- H2O2 on the bare (111) surface of bixbyite In2O3, coverage 0.56 per nm², reacted: split into O2H (on In) and H (on O), 1 O-H bond opened: RPBE-D3//r2SCAN+rVV10 (remark: other products may be lower) reactive adsorption energy relative to the gas-phase molecule (negative = exothermic) -1.60 eV
- SiHCl3 adsorbed on bare GaN(10-10), coverage 1.01 per nm², reacted: split into SiHCl2 (on Ga and N) and Cl (on Ga), 1 Si-Cl bond opened: ωB97M-V//r2SCAN+rVV10 (remark: not checked against measurements; other products may be lower) reactive adsorption energy relative to the gas-phase molecule (negative = exothermic) -3.32 eV
- adsorbed OH on β-Si3N4(0001) terminated with 6.0 Cl plus 6.0 NH per nm², coverage 0.67 per nm², reacted: its O on 1 Si, Cl came loose from the slab, and in the surface 1 Si-Cl bond opened: r2SCAN+rVV10 (remark: not checked against measurements; other products may be lower) reactive adsorption energy relative to the gas-phase molecule (negative = exothermic) -1.49 eV
- InMe3 adsorbed on Si(111), with one OH on each top Si atom, coverage 0.87 per nm², reacted: split into InC2H7O (with OH from the surface, unbound) and CH3 (on Si), 1 In-C bond opened: ωB97M-V//r2SCAN+rVV10 (remark: not checked against measurements; an idealized termination; other products may be lower) reactive adsorption energy relative to the gas-phase molecule (negative = exothermic) -1.02 eV
- ZrCp(NMe2)3 adsorbed on hydroxylated monoclinic HfO2(001), with 7.6 bridging OH per nm², coverage 0.95 per nm², reacted: ZrC11H24N3 (with H from the surface, on Hf and O), 3 Zr-C bonds opened: rev-vdW-DF2//r2SCAN+rVV10 (remark: not checked against measurements; other products may be lower) reactive adsorption energy relative to the gas-phase molecule (negative = exothermic) -1.55 eV
- SiMe3(NMe2) adsorbed on bare WC(0001), ending in W, coverage 1.14 per nm², reacted: split into SiC4H12N (on W), CH2 (on W) and H (on W), 1 Si-C and 1 C-H bonds opened: r2SCAN+rVV10 (remark: this method missed its lab check; other products may be lower) reactive adsorption energy relative to the gas-phase molecule (negative = exothermic) -3.79 eV
- SiHMe3 adsorbed on bare rutile TiO2(110), coverage 0.87 per nm², reacted: split into SiC3H9 (on O) and OH (with O from the surface, unbound), 1 Si-H bond opened: RPBE-D3//r2SCAN+rVV10 (remark: not checked against measurements; electrons probably enter the slab's conduction band, so it's sensitive to the cell and method; depends on the slab's thickness; other products may be lower) reactive adsorption energy relative to the gas-phase molecule (negative = exothermic) -1.14 eV
- ZrCl4 on clean amorphous Al2O3, coverage 0.90 per nm², reacted: split into ZrCl3 (on Al and O) and Cl (on Al), 1 Zr-Cl bond opened: rev-vdW-DF2//r2SCAN+rVV10 (remark: not checked against measurements; one small patch, and a learned potential made the glass; other products may be lower) reactive adsorption energy relative to the gas-phase molecule (negative = exothermic) -2.85 eV
- NO adsorption on OH- and H-covered Ge(100)-2×1, one OH and one H per dimer, all OH on the same side of the row, coverage 0.78 per nm², reacted: its N on 2 Ge, inserted into a surface bond, and in the surface 1 Ge-Ge bond opened: r2SCAN+rVV10 (remark: not checked against measurements; other products may be lower) reactive adsorption energy relative to the gas-phase molecule (negative = exothermic) -0.91 eV